DFT results

[AM05] Mg2Zn5CdO8 (P1) (remark: doubtful: it includes the strain energy of another functional's geometry): enthalpy of mixing ΔH_mix from the Cmc21 end members MgZn3O4 and MgCd3O4 = 11.40 meV atom⁻¹